Task: estimate the r²SCAN+rVV10 result for a (010)-oriented surface of MnVSb₂O₈ [Cmmm] (9.8 Å thick film) (remark: doubtful: it includes the strain energy of another functional's geometry).
Answer: surface energy per unit area 0.92 J m⁻²

Q: What does r²SCAN+SOC give for ordered RuPdSb₀.₂₅As₀.₇₅ [P4̄3m]?
A: The formation enthalpy is -0.18 eV/atom.